DFT results

Task: estimate the DFT-HSE06 result for a neutral platinum vacancy defect (Vac_Pt) in cubic Pt3In8Ga (Pm-3m) (24-atom cell, from the pure elements) (remark: doubtful: it includes the strain energy of another functional's geometry).
Answer: E_f 2.4 eV

Task: estimate the DFT-PBEsol result for monoclinic VW3Rh8 (C2/m) (remark: doubtful: it relaxed to a cell whose proportions differ from the given one's by over 8%).
Answer: mean density of states in a window of roughly ±0.4 eV centred on EF 0.870 states/eV per atom, G_Hill 135.1 GPa, Hill-averaged Young's modulus 349.9 GPa, highest Γ-point phonon frequency of the simulation cell 261.7 cm^-1, mixing energy relative to WRh2 and VRh2 in the I4/mmm structure 3.477 meV atom⁻¹ and VRH Poisson's ratio 0.295

Task: estimate the r²SCAN+rVV10 result for substitutional silicon on the carbon site (Si_C) (5-fold site) in monoclinic Mg2C3 (magnesium sesquicarbide) (C2/m) (1 in 36).
Answer: calculated largest spacing between adjacent energy levels near the Fermi level 1.509 eV and calculated energy gap between occupied and unoccupied states 1.509 eV

Task: estimate the DFT (LDA) result for a neutral V-on-P antisite in a sheet of VPO5 (28-atom cell).
Answer: E_vac − E_VBM 8.0 eV

Task: estimate the r²SCAN+D3(BJ) result for the orthorhombic Al2BP3(100) surface (Imm2) (9.0 Å film).
Answer: calculated minimum direct energy gap 1.398 eV

Task: estimate the DFT-PBEsol result for a neutral In-on-Zr antisite in ZrAg2In (P4mm) (32-atom cell, from the pure elements).
Answer: E_f 0.1 eV

Task: estimate the DFT-HSE06 result for triclinic IrRh3P8 (P1).
Answer: median energy of optical excitations 4.626 eV and mixing energy relative to RhP2 and IrP2 in the P21/c structure -0.441 meV atom⁻¹

Task: estimate the DFT-PBEsol result for the orthorhombic ScNb2B4(010) surface (Immm) (5.0 Å film).
Answer: surface energy σ 3.9 J m⁻²

Task: estimate the r²SCAN+rVV10 result for substitutional vanadium on the zirconium site in WC-type zirconium monotelluride (1 in 18).
Answer: substitution energy E_sub 2.2 eV

Task: estimate the PET-OMat-S (machine-learned potential) result for the tetragonal Mn5ZnGa4(101) surface (P4/mmm) (7.9 Å film).
Answer: surface energy σ 1.6 J m⁻²

Q: What does TM give for PdAuAl4 (P4/mmm) (remark: doubtful: it includes the strain energy of another functional's geometry)?
A: The E_form is -0.4 eV per atom.

Task: estimate the DFT (LDA) result for trigonal RbLiGeF6 (P312) (remark: without LO-TO splitting).
Answer: highest Γ-point phonon frequency 603 cm^-1

Q: What does DFT-PBEsol give for a neutral Mn-on-Ge antisite (site 3 of 4) in ScMn6GaGe5 (P-6m2) (39-atom cell)?
A: The mean density of states in a window of roughly ±0.4 eV centred on EF is 0.819 states/eV per atom, the spin polarisation near the Fermi level is 30.14 %, the total magnetization of the cell is 30.57 μB and the maximum site-projected spin moment is 2.493 μB.

Q: What does HISS give for the orthorhombic Pd5CuGa6(010) surface (Cmmm) (19.5 Å film)?
A: The calculated Eg is 0.0 eV.

Q: What does MS-PBEl give for substitutional arsenic on the germanium site (As_Ge) in monoclinic Mg2Co2Ge (C2/m) (1 in 6) (remark: doubtful: it includes the strain energy of another functional's geometry)?
A: The substitution energy E_sub is 0.0 eV.

Q: What does HISS give for orthorhombic Pb2CdS3 (Imm2)?
A: The calculated minimum direct energy gap is 1.936 eV.